DFT results

When the H_i defect in ordered In0.25Al0.75Sb [Pmc2_1, No. 26] is calculated with r²SCAN, against HSE06's band edges, the donor ionization energy ΔE_D from the conduction band edge is 0.95 eV, the acceptor CTL w.r.t. VBM is 0.36 eV, the deepest defect level measured from the nearest band edge is 0.36 eV and the formation energy of interstitial H⁺ with the Fermi level at the valence band maximum is 1.52 eV.